DFT results

Within DFT (LDA), Sn substituting for Al (site 1 of 4) in Al4PAs3 (R3m) (under +3% of biaxial strain in the (0001) plane ({111} on the underlying cubic axes), 1 in 16) (remark: doubtful) is found to have a cell spin magnetic moment of 0.007 Bohr magnetons and a maximum site-projected spin moment of 0.001 Bohr magnetons.
Within WC, the neutral V_Si defect in HfSiO4 (#65) (24-atom cell) is found to have a cell spin magnetic moment of 3.971 Bohr magnetons and a maximum site-projected spin moment of 0.454 Bohr magnetons.
Within mBJ, the neutral V_Sc defect in ordered Sc0.5In0.5N (#129) (32-atom cell) (remark: doubtful) is found to have a cell spin magnetic moment of 3 Bohr magnetons and a maximum site-projected spin moment of 0.392 Bohr magnetons.
Within DFT (PBEsol), a neutral Mg vacancy in Mg4TeSe3 (P-43m) (32-atom cell) is found to have a cell spin magnetic moment of 2.002 Bohr magnetons and a maximum site-projected spin moment of 0.306 Bohr magnetons.
Within DFT (PBE), the Al_Si defect in β-Si3N4 (1 in 12) (remark: doubtful: the moment doesn't fit the electron count, so bands are partly filled on this k-mesh) is found to have a cell spin magnetic moment of 0.778 Bohr magnetons and a maximum site-projected spin moment of 0.135 Bohr magnetons.
The Nb_W defect in a sheet of WSe2 (25% Nb) was studied in DFT (PBE) (remark: doubtful), where its cell spin magnetic moment equals 0.461 Bohr magnetons and its maximum site-projected spin moment equals 0.079 Bohr magnetons.
Within DFT (r2SCAN), the S_F defect in LiF (#225) (1 in 27) is found to have a cell spin magnetic moment of 1 Bohr magnetons and a maximum site-projected spin moment of 0.478 Bohr magnetons.
Within DFT (PBE), the La_Sr defect in ordered Sr0.5Ca0.5TiO3 (#121) (1 in 4) (remark: doubtful) is found to have a cell spin magnetic moment of 0.341 Bohr magnetons and a maximum site-projected spin moment of 0.031 Bohr magnetons.
The neutral V_Bi defect in BiAgK2 (#63) (32-atom cell) was studied in rSCAN (remark: doubtful), where its cell spin magnetic moment equals 0.251 Bohr magnetons and its maximum site-projected spin moment equals 0.007 Bohr magnetons.
The neutral V_Se defect (site 1 of 3) in a sheet of HfSSe (27-atom cell) was studied in DFT (PBE) (remark: doubtful), where its cell spin magnetic moment equals 0.478 Bohr magnetons and its maximum site-projected spin moment equals 0.077 Bohr magnetons.
The neutral V_Si defect (site 1 of 4) in GeSi2N4 (#6) (28-atom cell) was studied in PBE+D3, where its cell spin magnetic moment equals 4 Bohr magnetons and its maximum site-projected spin moment equals 0.333 Bohr magnetons.
Within DFT (PBEsol), Hg substituting for Na in NaFeO2 (C2/m) (1 in 8) (remark: doubtful) is found to have a cell spin magnetic moment of 0.334 Bohr magnetons and a maximum site-projected spin moment of 3.732 Bohr magnetons.
The neutral V_Ge defect (site 1 of 2) in ordered Ge2.5Si0.5N4 (#82) (28-atom cell) was studied in DFT (PBEsol), where its cell spin magnetic moment equals 4.001 Bohr magnetons and its maximum site-projected spin moment equals 0.476 Bohr magnetons.
Within DFT (PBEsol), the O_N defect (next to 4 Al and 2 Sc) in ordered Sc0.6Al0.4N (#139) (10% O) (remark: doubtful) is found to have a cell spin magnetic moment of 0.231 Bohr magnetons and a maximum site-projected spin moment of 0.040 Bohr magnetons.
Si substituting for Ga in a sheet of GaSe (1 in 18) was studied in PBEsol+D3(BJ) (remark: doubtful), where its cell spin magnetic moment equals 0.287 Bohr magnetons and its maximum site-projected spin moment equals 0.029 Bohr magnetons.
The Fe_Pt defect in L10 PdPt (under -0.75% of biaxial strain in the (001) plane, 6.25% Fe) was studied in DFT (PBE), where its cell spin magnetic moment equals 6.422 Bohr magnetons and its maximum site-projected spin moment equals 3.309 Bohr magnetons.